Simulation summary

Task: estimate the r2SCAN+SOC result for CsSeO2F (space group P21/m).
Answer: spin splitting ΔEVB 0.00 meV, valence-band spin-splitting constant 0.00 eV Å, spin splitting of the conduction band 0.00 meV and spin-splitting parameter α of the conduction band 0.00 eV Å

Task: estimate the r2SCAN+SOC result for C11H7Cl3N2O (space group #2).
Answer: spin splitting ΔEVB 0.00 meV, valence-band spin-splitting constant 0.00 eV Å, spin splitting of the conduction band 0.00 meV and spin-splitting parameter α of the conduction band 0.00 eV Å

Task: estimate the r2SCAN+SOC result for K3H2Br3 (space group #12).
Answer: spin splitting ΔEVB 0.00 meV, valence-band spin-splitting constant 0.00 eV Å, spin splitting of the conduction band 0.00 meV and spin-splitting parameter α of the conduction band 0.00 eV Å

Task: estimate the r2SCAN+SOC result for LuCu3S3 (space group #148).
Answer: spin splitting ΔEVB 0.00 meV, valence-band spin-splitting constant 0.00 eV Å, spin splitting of the conduction band 0.00 meV and spin-splitting parameter α of the conduction band 0.00 eV Å

Q: What does r2SCAN+SOC give for Ta2Ni3Se8 (space group #55)?
A: The spin splitting ΔEVB is 0.00 meV, the valence-band spin-splitting constant is 0.00 eV Å, the spin splitting of the conduction band is 0.00 meV and the spin-splitting parameter α of the conduction band is 0.00 eV Å.

Q: What does r2SCAN+SOC give for Cs2TiCl6 (space group Fm-3m)?
A: The spin splitting ΔEVB is 0.00 meV, the valence-band spin-splitting constant is 0.00 eV Å, the spin splitting of the conduction band is 0.00 meV and the spin-splitting parameter α of the conduction band is 0.00 eV Å.

Task: estimate the r2SCAN+SOC result for Ruddlesden-Popper strontium orthotitanate.
Answer: spin splitting ΔEVB 0.00 meV, valence-band spin-splitting constant 0.00 eV Å, spin splitting of the conduction band 0.00 meV and spin-splitting parameter α of the conduction band 0.00 eV Å

Q: What does r2SCAN+SOC give for KAgSn2Cl6 (space group P1)?
A: The spin splitting ΔEVB is 0.00 meV, the valence-band spin-splitting constant is 0.12 eV Å and the spin splitting of the conduction band is 120 meV.

Task: estimate the r2SCAN+SOC result for BaYIO6 (space group #149).
Answer: spin splitting ΔEVB 0.00 meV and spin splitting of the conduction band 0.00 meV

Task: estimate the r2SCAN+SOC result for Na2TaNbTe4 (space group #187).
Answer: spin splitting ΔEVB 300 meV and spin splitting of the conduction band 25 meV

Task: estimate the r2SCAN+SOC result for ZnTe (space group P63mc).
Answer: spin splitting ΔEVB 0.00 meV and spin splitting of the conduction band 0.00 meV

Q: What does r2SCAN+SOC give for Fr3Rb5H8 (space group #166)?
A: The spin splitting ΔEVB is 0.00 meV, the valence-band spin-splitting constant is 0.00 eV Å, the spin splitting of the conduction band is 0.00 meV and the spin-splitting parameter α of the conduction band is 0.00 eV Å.

Q: What does r2SCAN+SOC give for C16H8N2 (space group #2)?
A: The spin splitting ΔEVB is 0.00 meV, the valence-band spin-splitting constant is 0.00 eV Å, the spin splitting of the conduction band is 0.00 meV and the spin-splitting parameter α of the conduction band is 0.00 eV Å.

Q: What does r2SCAN+SOC give for Li2Mg3Si2 (space group #160)?
A: The spin splitting ΔEVB is 0.00 meV and the spin splitting of the conduction band is 0.00 meV.

Task: estimate the r2SCAN+SOC result for SrHfSi2O7 (space group C2).
Answer: spin splitting ΔEVB 0.00 meV and spin splitting of the conduction band 0.00 meV

Q: What does r2SCAN+SOC give for wurtzite zinc(II) oxide?
A: The spin splitting ΔEVB is 0.00 meV and the spin splitting of the conduction band is 0.00 meV.